At the r2SCAN level, YCaSe₂ (space group P6₃/mmc, hexagonal) shows a cell volume per atom of 25 A^3/atom.
According to HSE06, PbS (space group Amm2, orthorhombic) (+1.5% biaxial strain in the (001) plane) has a calculated smallest valence-to-conduction band gap at the same k-point of 1.232 eV, a ΔE vs. the undeformed cell of 0.743 meV per atom and a mean in-plane stress (negative in compression) of 0.346 GPa. When unstrained PbS (rocksalt, Fm-3m) is measured, the smallest direct gap is 0.41 eV (300 K, direct).
According to r2SCAN, Sc2Al3SiGe (space group P-1) (P-1 order with 100% unlike pairs) has a density of states N(E) averaged over approximately EF ± 0.4 eV of 0.288 states/eV per atom and a relative energy vs. Cm ordering of 0.719 meV per atom.
According to r²SCAN+rVV10, SnSe (space group P2₁/m, monoclinic) (-3% uniaxial strain along [100]) has a directional harmonic mean hole mass ⟨1/mh*⟩⁻¹ of 0.111 m₀, a ΔE vs. the undeformed cell of 1.308 meV per atom and a tension-positive uniaxial stress of -0.524 GPa. When unstrained SnSe (orthorhombic, distorted NaCl, Pnma) is measured, the hole mass is 0.15 m_e.
According to OFR2, TiNi3Ge2 (space group P63/mmc) has a density of states N(E) averaged over approximately EF ± 0.4 eV of 0.711 states/eV per atom.
According to HSE06, K2HgSiSSe3 (space group Cm) has a calculated smallest valence-to-conduction band gap at the same k-point of 2.065 eV and a median energy of optical excitations of 6.516 eV.
According to PBEsol, V11Mo (space group Immm) (remark: without LO-TO splitting) has a top zone-centre optical mode of 282 cm^-1.
At the HISS+SOC level, Ti2Pd3Au4 (space group C2/m) shows a density of states N(E) averaged over approximately EF ± 0.2 eV of 0.285 states/eV per atom.